r2SCAN+rVV10 gives the band of the bend of OH bonded to Si (mixed with the Si-O stretch of OH bonded to Si; motion of the slab's own bonds; the lower in wavenumber of 2 such; one mode per cell) at the reacting site before the step O-H* + SiCl4 → O-SiCl3* + HCl on amorphous SiO2 with 4.1 OH per nm² (1.5 nm² cell) (remark: one small patch, and a learned potential made the glass; less sure, as it couples to atoms that were held) a share of the named motion in the band of 62 %.